Simulation summary

When gaseous Ti(OtBu) (name: (tert-butoxo)titanium) is calculated with ωB97M-V without VV10//ωB97X-D3(BJ) (remark: a ground state's spin is unsure), the dipole moment is 0.61 D.

We ran ωB97X-D3(BJ) on gaseous ScCp2I and found that its dipole moment is 4.42 D.

When gaseous CBr2 is calculated with PBE0-D3(BJ), the dipole moment is 1.11 D, the ε_HOMO is -7.37 eV, the computed ΔE_HOMO-LUMO is 3.90 eV, the zero-point energy (ZPE) is 8.7 kJ/mol, the standard molar entropy S°_m(298 K) is 289 J/(mol K) and the harmonic wavenumber of the strongest infrared band is 676 cm⁻¹.

We ran scalar-relativistic r2SCAN on an isolated pair of neutral P and Cu atoms (lowest electronic state found, positive if the Cu end is positive) and found that its dipole moment with the atoms 0.5 Å apart is 1.09 D, its dipole moment with the atoms 0.6 Å apart is 2.26 D, its dipole moment with the atoms 0.7 Å apart is 4.07 D, its dipole moment with the atoms 0.8 Å apart is 0.59 D, its dipole moment with the atoms 0.9 Å apart is 0.55 D and its dipole moment with the atoms 1 Å apart is 0.76 D.

When the isolated neutral Fe–Te diatomic system (lowest electronic state found, positive if the Te end is positive) is calculated with scalar-relativistic r2SCAN, the dipole moment with the atoms 0.7 Å apart is -1.83 D, the dipole moment with the atoms 0.8 Å apart is -3.96 D, the dipole moment with the atoms 0.9 Å apart is -2.39 D, the dipole moment with the atoms 1 Å apart is -0.55 D, the dipole moment with the atoms 1.1 Å apart is -0.38 D and the dipole moment with the atoms 1.2 Å apart is -0.23 D.

When the isolated neutral C–Kr diatomic system (lowest electronic state found, positive if the Kr end is positive) is calculated with scalar-relativistic r2SCAN, the dipole moment with the atoms 1.5 Å apart is 4.20 D, the dipole moment with the atoms 1.6 Å apart is 4.04 D, the dipole moment with the atoms 1.8 Å apart is 3.51 D, the dipole moment with the atoms 2 Å apart is 2.88 D, the dipole moment with the atoms 2.2 Å apart is 2.29 D and the dipole moment with the atoms 2.4 Å apart is 1.76 D.

We ran PBE0-D3(BJ) on gaseous GeCl4(py) (py: pyridine) and found that its dipole moment is 7.35 D, its ε_HOMO is -8.27 eV, its computed ΔE_HOMO-LUMO is 5.99 eV, its zero-point energy (ZPE) is 254.4 kJ/mol, its standard molar entropy S°_m(298 K) is 479 J/(mol K) and its harmonic wavenumber of the strongest infrared band is 431 cm⁻¹.

When gaseous GeHI2 (name: diiodogermyl radical) is calculated with ωB97M-V without VV10//ωB97X-D3(BJ), the dipole moment is 1.12 D.

When gaseous Zr(C11H19O4)2(NEt2)2 (C11H19O4 has SMILES CC(C)(C)OC(=O)C=C([O-])OC(C)(C)C) (from the crystal with space group P-1, 4 formula units per primitive cell, hypothetical packing copied from the Hf analogue, an ordered model of a disordered crystal) is calculated with rev-vdW-DF2, the dipole moment is 0.71 D, the Zr-O bond length (avg.) is 2.188 Å and the Zr-N bond length (avg.) is 2.073 Å.

We ran scalar-relativistic r2SCAN on an isolated pair of neutral K and I atoms (lowest electronic state found, positive if the I end is positive) and found that its dipole moment with the atoms 0.6 Å apart is -2.23 D, its dipole moment with the atoms 0.7 Å apart is -0.18 D, its dipole moment with the atoms 0.8 Å apart is -0.78 D, its dipole moment with the atoms 0.9 Å apart is -2.44 D, its dipole moment with the atoms 1 Å apart is -2.64 D and its dipole moment with the atoms 1.1 Å apart is -2.46 D.

When gaseous SnCl(NMe2) (name: chloro(dimethylamido)tin) is calculated with ωB97M-V without VV10//ωB97X-D3(BJ), the dipole moment is 3.12 D.

We ran ωB97X-D3(BJ) on gaseous Cu(CH3O) and found that its dipole moment is 4.35 D.

When gaseous Ti(iBu)4 is calculated with PBE0-D3(BJ), the dipole moment is 0.16 D, the ε_HOMO is -6.85 eV, the computed ΔE_HOMO-LUMO is 5.74 eV, the zero-point energy (ZPE) is 1259.6 kJ/mol, the standard molar entropy S°_m(298 K) is 716 J/(mol K) and the harmonic wavenumber of the strongest infrared band is 3114 cm⁻¹.

We ran scalar-relativistic r2SCAN on an isolated pair of neutral Ag and Os atoms (lowest electronic state found, positive if the Os end is positive) and found that its dipole moment with the atoms 0.9 Å apart is 0.92 D, its dipole moment with the atoms 1 Å apart is 1.03 D, its dipole moment with the atoms 1.1 Å apart is 1.10 D, its dipole moment with the atoms 1.2 Å apart is 1.36 D, its dipole moment with the atoms 1.3 Å apart is 1.26 D and its dipole moment with the atoms 1.4 Å apart is 0.65 D.

When gaseous SiHClBr (name: bromochlorosilyl radical) is calculated with ωB97M-V without VV10//ωB97X-D3(BJ), the dipole moment is 1.01 D.

We ran scalar-relativistic r2SCAN on the isolated neutral Ti–Rb diatomic system (lowest electronic state found, positive if the Rb end is positive) and found that its dipole moment with the atoms 2 Å apart is 3.83 D, its dipole moment with the atoms 2.2 Å apart is 4.78 D, its dipole moment with the atoms 2.4 Å apart is 5.26 D, its dipole moment with the atoms 2.6 Å apart is 5.60 D and its dipole moment with the atoms 2.8 Å apart is 5.88 D.

We ran PBE0-D3(BJ) on gaseous GaH2(iPr) and found that its dipole moment is 0.77 D, its ε_HOMO is -7.18 eV, its computed ΔE_HOMO-LUMO is 5.72 eV, its zero-point energy (ZPE) is 277.1 kJ/mol, its standard molar entropy S°_m(298 K) is 344 J/(mol K) and its harmonic wavenumber of the strongest infrared band is 1946 cm⁻¹.

We ran PBE0-D3(BJ) on gaseous In(NMe2) and found that its dipole moment is 0.35 D, its ε_HOMO is -5.56 eV, its computed ΔE_HOMO-LUMO is 4.09 eV, its zero-point energy (ZPE) is 210.4 kJ/mol, its standard molar entropy S°_m(298 K) is 325 J/(mol K) and its harmonic wavenumber of the strongest infrared band is 2944 cm⁻¹.

We ran ωB97X-D3(BJ) on gaseous Mo(SiH2F)F4 and found that its dipole moment is 1.40 D.

When the isolated neutral Sr–Cs diatomic system (lowest electronic state found, positive if the Cs end is positive) is calculated with scalar-relativistic r2SCAN, the dipole moment with the atoms 0.8 Å apart is 0.64 D, the dipole moment with the atoms 0.9 Å apart is 1.22 D, the dipole moment with the atoms 1 Å apart is 1.90 D, the dipole moment with the atoms 1.1 Å apart is 1.93 D, the dipole moment with the atoms 1.2 Å apart is 1.10 D and the dipole moment with the atoms 1.3 Å apart is 0.50 D.

We ran PBE0-D3(BJ) on gaseous SiBr2 and found that its electric dipole moment is 0.83 D, its ε_HOMO is -7.54 eV, its computed E_LUMO − E_HOMO is 4.48 eV, its zero-point energy (ZPE) is 5.6 kJ/mol and its S° at 298 K is 305 J/(mol K).

When gaseous Ga(C2H5)3 is calculated with ωB97X-D3(BJ), the dipole moment is 0.00 D.

We ran ωB97M-V without VV10//ωB97X-D3(BJ) on gaseous Si(CF3)Cl2 (name: dichloro(trifluoromethyl)silicon) and found that its dipole moment is 1.51 D.

When the isolated neutral F–Te diatomic system (lowest electronic state found, positive if the Te end is positive) is calculated with scalar-relativistic r2SCAN, the dipole moment with the atoms 0.5 Å apart is 1.96 D, the dipole moment with the atoms 0.6 Å apart is 1.72 D, the dipole moment with the atoms 0.7 Å apart is -1.85 D, the dipole moment with the atoms 0.8 Å apart is -3.60 D, the dipole moment with the atoms 0.9 Å apart is -3.94 D and the dipole moment with the atoms 1 Å apart is -3.16 D.

When gaseous SbOBr3 (name: tribromooxoantimony) is calculated with ωB97M-V without VV10//ωB97X-D3(BJ), the dipole moment is 3.12 D.

When gaseous Mg(C5Me5)2 is calculated with PBE0-D3(BJ), the dipole moment is 0.01 D, the ε_HOMO is -5.42 eV, the computed ΔE_HOMO-LUMO is 4.94 eV, the zero-point energy (ZPE) is 1163.3 kJ/mol, the standard molar entropy S°_m(298 K) is 705 J/(mol K) and the harmonic wavenumber of the strongest infrared band is 3031 cm⁻¹.

We ran ωB97M-V without VV10//ωB97X-D3(BJ) on gaseous MoH2Cl2 (name: dichlorodihydridomolybdenum) and found that its dipole moment is 0.32 D.

We ran PBE0-D3(BJ) on gaseous Ga(OiPr) and found that its dipole moment is 0.63 D, its ε_HOMO is -7.05 eV, its computed ΔE_HOMO-LUMO is 6.07 eV, its zero-point energy (ZPE) is 254.8 kJ/mol, its standard molar entropy S°_m(298 K) is 352 J/(mol K) and its harmonic wavenumber of the strongest infrared band is 1200 cm⁻¹.

We ran scalar-relativistic r2SCAN on the isolated neutral Ar–La diatomic system (lowest electronic state found, positive if the La end is positive) and found that its dipole moment with the atoms 0.25 Å apart is -0.72 D, its dipole moment with the atoms 0.3 Å apart is 0.71 D, its dipole moment with the atoms 0.35 Å apart is -0.41 D, its dipole moment with the atoms 0.4 Å apart is -3.28 D, its dipole moment with the atoms 0.45 Å apart is -5.15 D and its dipole moment with the atoms 0.5 Å apart is -1.07 D.

We ran ωB97M-V without VV10//ωB97X-D3(BJ) on gaseous Zr(NHMe)(OMe)3 (name: trimethoxo(methylamido)zirconium) and found that its dipole moment is 0.26 D.

We ran PBE0-D3(BJ) on gaseous Mn(CF3)(CO)5 and found that its dipole moment is 3.13 D, its ε_HOMO is -8.33 eV, its computed ΔE_HOMO-LUMO is 6.67 eV, its zero-point energy (ZPE) is 152.1 kJ/mol, its standard molar entropy S°_m(298 K) is 530 J/(mol K) and its harmonic wavenumber of the strongest infrared band is 2150 cm⁻¹.

When gaseous [Zn(NHtBu)2]2 is calculated with PBE0-D3(BJ), the dipole moment is 1.91 D, the ε_HOMO is -5.59 eV, the computed ΔE_HOMO-LUMO is 5.08 eV, the zero-point energy (ZPE) is 1451.9 kJ/mol, the standard molar entropy S°_m(298 K) is 803 J/(mol K) and the harmonic wavenumber of the strongest infrared band is 3125 cm⁻¹.